| Crystal | Space group | System | Functional | Result |
|---|---|---|---|---|
| PtAl | - | (110) thin film, ca. 9 Å thick, outermost aluminum exchanged for silicon | DFT (PBEsol) | mean distance to the nearest neighbour 2.574 Å; height between the outermost atoms 6.434 Å; distance from a replaced site to the nearest atom of the rest of the film 2.593 Å |
| CsNaTe (100) surface | P4/nmm, No. 129 | 7.9 Å slab | hybrid DFT (HSE06) | mean distance to the nearest neighbour 3.270 Å; distance between the film's outermost nuclei 5.173 Å; shortest distance between two atoms 2.969 Å |
| Au (311) surface | Im-3m, No. 229 | 12.2 Å slab | DFT (r2SCAN) | mean distance to the nearest neighbour 2.782 Å; distance between the film's outermost nuclei 9.766 Å; shortest distance between two atoms 2.781 Å |
| ordered In<sub>0.25</sub>Al<sub>0.75</sub>P (010) surface | Cm, No. 8 | 9.8 Å slab | hybrid DFT (HSE06) | mean distance to the nearest neighbour 2.362 Å; distance between the film's outermost nuclei 8.485 Å; shortest distance between two atoms 2.297 Å |
| ordered Cs<sub>0.5</sub>Rb<sub>0.5</sub>BrF (100) surface | I4mm, No. 107 | 8.3 Å slab | hybrid DFT (HSE06) | mean distance to the nearest neighbour 2.502 Å; distance between the film's outermost nuclei 6.768 Å; shortest distance between two atoms 2.334 Å |
| ordered Rb<sub>0.5</sub>Li<sub>0.5</sub>Cl (100) surface | Cmcm, No. 63 | 10.2 Å slab | hybrid DFT (HSE06) | mean distance to the nearest neighbour 2.539 Å; distance between the film's outermost nuclei 8.269 Å; shortest distance between two atoms 2.215 Å |
| RuRhZnSn (110) surface | F-43m, No. 216 | 4.4 Å slab | DFT (r2SCAN) | mean distance to the nearest neighbour 2.622 Å; distance between the film's outermost nuclei 2.647 Å; shortest distance between two atoms 2.585 Å |
| Mg<sub>3</sub>TaPd<sub>4</sub> (110) surface | P4/mmm, No. 123 | 6.2 Å slab | DFT (r2SCAN) | mean distance to the nearest neighbour 2.698 Å; distance between the film's outermost nuclei 4.601 Å; shortest distance between two atoms 2.652 Å |